Computed values

TaNb5N10 [Cm]
functional: MACE-MPA-0 (machine-learned potential)
Γ-point frequency of the computational cell's topmost phonon branch: 673.3 1/cm
enthalpy of mixing ΔH_mix from the Cmcm end members Ta3N5 and Nb3N5: 3.931 meV per atom